Calculated properties

We ran r²SCAN+rVV10, against HSE06's band edges on vanadium replacing In in tetragonal CdIn₂SiAs₄ (I-42m, no. 121) and found that its donor transition level below the conduction band minimum is 0.90 eV and its depth of the deepest CTL from the closest band edge is 0.07 eV. We ran DFT-r2SCAN on LiCoN (Pmma) and found that its B_0 is 91 GPa. We ran DFT-r2SCAN on HfTaN2 (P4/mmm) and found that its calculated density is 14.52 g/cm³, its ΔE vs. competing phases is 221 meV/atom, its cohesive energy is 7.39 eV atom⁻¹ and its N(E_F) is 0.38 per eV per atom. We ran DFT-HSE06 on orthorhombic Cd₂ZnTe₂Se (Cmc2₁, no. 36) and found that its computed bandgap is 1.75 eV. When Hf2ReB2 (P4/mbm) is calculated with DFT-r2SCAN, the calculated density is 14.46 g/cm³, the ΔE vs. competing phases is -34 meV/atom, the cohesive energy is 7.35 eV atom⁻¹ and the N(E_F) is 0.22 per eV per atom. When the (10-11) surface of hexagonal HoGa₃ (P6₃/mmc, no. 194) is calculated with DFT-r2SCAN, the surface energy σ is 1.07 J/m2. We ran DFT-HSE06 on orthorhombic Cu₂MgSiSe₃S (Pmn2₁, no. 31) and found that its computed bandgap is 2.43 eV. We ran DFT-r2SCAN on perovskite neodymium orthochromite (remark: without LO-TO splitting) and found that its highest phonon wavenumber at q = 0 (without LO–TO splitting) is 718 cm-1.